When a two-dimensional structure of PdP2S6 (C2) (3 layers) is calculated with r²SCAN (remark: doubtful), the electron band mass is 0.66 mₑ. We ran HISS+SOC on YSO (Cmce) and found that its electron band mass is 0.53 mₑ. When ReLiNaI6 (P312) is calculated with BEEF-vdW (remark: not the ground state; doubtful), the electron band mass is 1.00 mₑ. When ordered Mg0.25Hg0.25Zn0.5Se (I-42m) is calculated with r²SCAN, the electron band mass is 0.13 mₑ.